DFT-r2SCAN run on F6 In1 Sb1 in No. 148 (remark: doubtful) finished: hole mass (harmonic mean over directions) = 1.630 m_e
vdW-DF-cx run on ordered In0.25Ga0.25Al0.5Sb in No. 25 finished: hole mass (harmonic mean over directions) = 0.085 m_e
r2SCAN+rVV10 run on Al1 N3 Si1 Zn1 in No. 4 finished: hole mass (harmonic mean over directions) = 1.170 m_e
r2SCAN+rVV10 run on Cs2 Mg3 S8 Zr2 in No. 2 (remark: doubtful) finished: hole mass (harmonic mean over directions) = 1.998 m_e
DFT-PBEsol run on ordered AlP0.5As0.5 in No. 31 (remark: doubtful) finished: hole mass (harmonic mean over directions) = 0.446 m_e
SCAN run on Ba1 Be2 P2 in No. 139 finished: hole mass (harmonic mean over directions) = 0.222 m_e
WC run on ordered Ba0.5Ca0.5O in No. 194 finished: hole mass (harmonic mean over directions) = 0.808 m_e
optPBE-vdW run on CaCdZn3Se5 in Imm2 finished: hole mass (harmonic mean over directions) = 0.791 m_e